Computed values

YAuBi2 (space group #123), neutral vacancy on the Y sublattice, relative to the pure elements, supercell of 32 atoms by r2SCAN+SOC → defect formation energy 1.86 eV
Cd2ZnTe3 (space group #6), neutral vacancy on the Zn sublattice (site 1 of 2), relative to the pure elements, supercell of 24 atoms by HSE06 (remark: doubtful: it includes the strain energy of another functional's geometry) → defect formation energy 3.31 eV